crystal & space group & case & method & remark & result \\
\hline
Ru2HgSi & P4/mmm & -2.4% uniaxial strain along [110] & PET-MAD-S 1.6 (machine-learned potential) & - & volume 14.5 Å³/atom \\
SnSiO4 & P21 & - & PBEsol & - & lattice constant a 7.502 Å; lattice constant b 7.478 Å; lattice constant c 7.503 Å; density 3.326 g/cm³; mean distance to the nearest neighbour 1.733 Å; β of the conventional cell 90.05 ° \\
ordered Sn₀.₂₅Si₀.₇₅C & P4̄3m & external pressure of 4 GPa & PBEsol & - & calculated band gap 1.70 eV \\
Al3 As1 Sb2 & P3m1 & under biaxial strain of -3% in the (101̄0) plane & revTPSS & - & volume 26.2 Å³/atom \\
ScGaP2 & R-3m & - & PET-MAD-S 1.6 (machine-learned potential) & without LO-TO splitting & top optical phonon 334 cm-1 \\
Al4 Mg1 O8 Zn1 & F4̄3m & - & PBEsol & - & volume 9.5 Å³/atom \\
Co1 Te2 Zn1 & P3̄m1 & under uniaxial strain of +1.5% in the [112̄0] direction & PBEsol & - & lattice constant a 4.199 Å; lattice constant c 5.111 Å; density 7.992 g/cm³; mean distance to the nearest neighbour 2.601 Å; shortest distance from Te to its first shell of neighbours 2.647 Å; longest distance from Te to its first shell of neighbours 2.843 Å \\
Al1 B5 Sb6 & P6̄2m & - & LDA & doubtful: so small a gap may close between the k-points & calculated band gap 0.02 eV \\